Calculations on a Ga atom (bonded to 4 O at 1.83 to 1.92 Å) in amorphous InGaZnO4 generated with a cooling rate of 3 K/ps (defect-free, melt-quenched sample 7) with r2SCAN (remark: such values missed their lab check; a learned potential made the glass) yield a NQCC C_Q for Ga-71 of 21.1 MHz and an electric field gradient asymmetry parameter of 0.40.